Simulation summary

We ran r²SCAN ΔSCF on r²SCAN+rVV10 geometries on an Al atom (bonded to 2 C and Cl, and to F of the surface) of intact adsorbed AlMe2Cl on amorphous SiO2 surface with F at an areal density of 4.1 atoms/nm² (coverage 0.69 per nm²) (remark: not checked against measurements; one small patch, and a learned potential made the glass; the surface is metastable, as it has a lower form; at best metastable, as a reacted form is lower) and found that its Al 2p3/2 XPS chemical shift vs. gas-phase Al(CH3)2Cl (its Al bonded to 2 C and Cl) is -0.85 eV, its initial-state contribution to the Al 2p3/2 core-level shift relative to Al bonded to 2 C and Cl in gaseous AlMe2Cl is -0.10 eV and its ΔBE_final(Al 2p3/2) vs. gas-phase AlMe2Cl, Al with 2 C and Cl neighbours is -0.75 eV.

When an Al atom (in CH3Al; bonded to C, and to 3 Rh of the surface) of the adsorbed product of the step AlMe2* → AlMe* + Me* (earlier: AlMe3 monomer dissociates at its bond to Me) on uncovered (111) face of rhodium (coverage 1.01 per nm²) is calculated with RPBE ΔSCF on r²SCAN+rVV10 geometries (remark: not checked against measurements; the product may have lower forms), the core-level Al 2p3/2 binding-energy shift (relative to Al bonded to 3 C in gaseous AlMe3, after adding the adsorbate-free surface's work function) is -2.08 eV.

We ran PBEsol ΔSCF on r²SCAN+rVV10 geometries on a surface Al atom (bonded to 4 O, and to O of the adsorbate; 0.7 Å below the adsorbate-free surface's top heavy atom) beside intact adsorbed acetic acid on (1-102) face of alpha-phase Al2O3, hydroxylated to 4.1 terminally bound and 4.1 bridge-bonded OH per nm² (coverage 0.82 per nm²) (remark: a bond of the surface opens) and found that its Al 2p3/2 binding energy shift relative to the substrate peak is 0.77 eV.

We ran PBEsol ΔSCF on r²SCAN+rVV10 geometries on an Al atom (bonded to 3 N, and to O of the surface) of intact adsorbed Al(NMe2)3 on Si(100)-2×1 surface saturated with H–Si–Si–OH dimers, all oriented the same way within a row (coverage 0.85 per nm²) (remark: not checked against measurements; the surface is metastable, as it has a lower form; at best metastable, as a reacted form is lower) and found that its core-level Al 2p3/2 binding-energy shift (relative to Al bonded to 3 N in gaseous Al(NMe2)3) is -1.22 eV.

When an Al atom (bonded to 2 C and Cl, and to O of the surface) of intact adsorbed AlMe2Cl on bare monoclinic ZrO2(-111) (coverage 0.75 per nm²) is calculated with r²SCAN ΔSCF on r²SCAN+rVV10 geometries (remark: not checked against measurements), the Al 2p3/2 XPS chemical shift vs. gas-phase Al(CH3)2Cl (its Al bonded to 2 C and Cl) is -2.22 eV, the initial-state contribution to the Al 2p3/2 core-level shift relative to Al bonded to 2 C and Cl in gaseous AlMe2Cl is -0.81 eV and the ΔBE_final(Al 2p3/2) vs. gas-phase AlMe2Cl, Al with 2 C and Cl neighbours is -1.41 eV.

When a surface Al atom (bonded to H and 3 N; 0.1 Å above the adsorbate-free surface's top heavy atom) beside reacted GeH4 (split into GeH3 (on N) and H (on Al)) on bare AlN(10-10) surface (coverage 1.08 per nm²) is calculated with HSE06 ΔSCF on r²SCAN+rVV10 geometries (remark: its lab check passed, but had no case like this; other products may be lower), the Al 2p3/2 binding energy shift relative to the substrate peak is 0.43 eV.

When an Al atom (in CH3AlCl; bonded to C and Cl, and to 2 Cl of the surface) of reacted AlMe2Cl (split into CH3AlCl2 (with Cl from the slab, on Cl) and CH3 (on Si)) on (2×1)-reconstructed Si0.5Ge0.5(100) with each dimer atom capped by a single Cl (coverage 0.82 per nm²) is calculated with HSE06 ΔSCF on r²SCAN+rVV10 geometries (remark: not checked against measurements; one random arrangement of the alloy; other products may be lower), the Al 2p3/2 XPS chemical shift vs. gas-phase Al(CH3)2Cl (its Al bonded to 2 C and Cl) is -0.71 eV.

When an Al atom (in C4H10AlO; bonded to O and C, and to 2 Pt of the surface) of the adsorbed product of the step AlMe2(OiPr) → AlMe(OiPr)* + Me* on uncovered (111) face of platinum (coverage 0.94 per nm²) is calculated with RPBE ΔSCF on r²SCAN+rVV10 geometries (remark: not checked against measurements; the program warned about the relaxation's electronic state; the product may have lower forms), the core-level Al 2p3/2 binding-energy shift (relative to Al bonded to O and 2 C in gaseous AlMe2(OiPr), after adding the adsorbate-free surface's work function) is -1.33 eV.

We ran r²SCAN ΔSCF on r²SCAN+rVV10 geometries on an Al atom (bonded to 2 C and Cl, and to N of the surface) of intact adsorbed AlMe2Cl on amorphous Si3N4 with 4.3 F and 4.3 NH per nm² (coverage 0.86 per nm²) (remark: not checked against measurements; one small patch, and a learned potential made the glass; the surface is metastable, as it has a lower form) and found that its Al 2p3/2 XPS chemical shift vs. gas-phase Al(CH3)2Cl (its Al bonded to 2 C and Cl) is -2.67 eV, its initial-state contribution to the Al 2p3/2 core-level shift relative to Al bonded to 2 C and Cl in gaseous AlMe2Cl is -1.46 eV and its ΔBE_final(Al 2p3/2) vs. gas-phase AlMe2Cl, Al with 2 C and Cl neighbours is -1.21 eV.

When an Al atom (in C4H10Al; bonded to 2 C, and to Ge of the surface) of reacted AlEt3 (split into C4H10Al (on Ge) and C2H5 (on Ge)) on bare (100)-oriented germanium surface with asymmetric dimers in a primitive (2×2) pattern (coverage 0.78 per nm²) is calculated with PBEsol ΔSCF on r²SCAN+rVV10 geometries (remark: not checked against measurements; other products may be lower), the Al 2p3/2 core-electron binding energy shift (ΔCEBE) from Al attached to 3 C in gaseous Al(C2H5)3 is -1.17 eV.

We ran r²SCAN ΔSCF on r²SCAN+rVV10 geometries on an Al atom (bonded to 2 C, and to F of the surface) of intact adsorbed AlMe3 on fluorinated monoclinic HfO2(-111), with 18.3 F per nm² (coverage 0.76 per nm²) (remark: not checked against measurements; the surface is metastable, as it has a lower form; partly dissociated, with a bond stretched by over 18%; at best metastable, as a reacted form is lower; a bond of the surface opens) and found that its binding-energy shift ΔE_B of the Al 2p3/2 level relative to Al with 3 C neighbors in gaseous Me3Al is 1.08 eV, its ΔE_IS(Al 2p3/2) relative to Al bonded to 3 C in gaseous AlMe3 is 2.18 eV and its screening contribution to the Al 2p3/2 binding-energy shift relative to gas-phase TMA (Al bonded to 3 C) is -1.10 eV.

We ran r²SCAN ΔSCF on r²SCAN+rVV10 geometries on an Al atom (in C2H6Al; bonded to 2 C, and to 3 O of the surface) of the adsorbed product of the step O-H* + AlMe3 → O-AlMe2* + CH4 on hydroxylated β-Ga2O3(010) at a terminal OH coverage of 5.8 nm⁻² and a bridging OH coverage of 5.8 nm⁻² (coverage 0.73 per nm²) (remark: not checked against measurements; the product may have lower forms) and found that its binding-energy shift ΔE_B of the Al 2p3/2 level relative to Al with 3 C neighbors in gaseous Me3Al is -1.66 eV, its ΔE_IS(Al 2p3/2) relative to Al bonded to 3 C in gaseous AlMe3 is -0.44 eV and its screening contribution to the Al 2p3/2 binding-energy shift relative to gas-phase TMA (Al bonded to 3 C) is -1.22 eV.